{"formula": "TaNb2Au6", "sg": "R-3m", "case": "at 8 GPa", "xc": "DFT-HSE06", "lowest optical phonon at the zone centre (negative if imaginary) [cm⁻¹]": 52.50}
{"formula": "Ba4Se2BrCl3", "sg": "Cm, no. 8", "xc": "DFT-r2SCAN", "remark": "doubtful", "hole mass (harmonic mean over directions) [m_e]": 5.026}
{"formula": "CsKSb2STe2Se", "sg": "P1", "xc": "DFT-PBEsol", "mean electron mass [electron masses]": 0.66}
{"formula": "MgHg2Se3", "sg": "Cmc21", "xc": "DFT-r2SCAN", "density [g/cm³]": 6.453, "mean distance to the nearest neighbour [Å]": 2.606, "lattice constant a [Å]": 12.92, "lattice constant b [Å]": 7.468, "lattice constant c [Å]": 7.069, "mean distance from the Se site to its 4 nearest neighbours [Å]": 2.644}
{"formula": "1T-NbSe2", "sg": "P-3m1", "case": "+1.5% uniaxial strain along [1-100]", "measured": "unstrained NbSe2 (CdI2 type, P-3m1): a = 3.53, c = 6.29 Å (listed with 1050 C); unstrained NbSe2 (P63/mmc): density = 6.3 g/cm³", "xc": "rVV10", "lattice constant a [Å]": 3.561, "lattice constant c [Å]": 6.300, "density [g/cm³]": 6.074, "mean distance to the nearest neighbour [Å]": 2.642, "shortest distance from Se to its first shell of neighbours [Å]": 2.642, "longest distance from Se to its first shell of neighbours [Å]": 2.648}
{"formula": "PdYP", "sg": "P63/mmc, no. 194", "xc": "DFT-PBEsol", "elastic constant C44 [GPa]": 47.85, "Poisson's ratio (Hill average)": 0.321, "longitudinal speed of sound in a polycrystal [km/s]": 5.321, "transverse speed of sound in a polycrystal [km/s]": 2.729, "elastic Debye temperature [K]": 345.6}
{"formula": "Zn2LaBaSb2", "sg": "P-3m1, no. 164", "xc": "DFT-r2SCAN", "density [g/cm³]": 6.294, "mean distance to the nearest neighbour [Å]": 2.905, "lattice constant a [Å]": 4.475, "lattice constant c [Å]": 9.897, "mean distance from the Zn site to its 3 nearest neighbours [Å]": 2.688}
{"formula": "Sr2AuAs", "sg": "R3m", "xc": "DFT-r2SCAN", "mean distance to the nearest neighbour [Å]": 3.139, "lattice constant a [Å]": 4.526, "lattice constant c [Å]": 22.47, "mean distance from the Sr site to its 6 nearest neighbours [Å]": 3.222}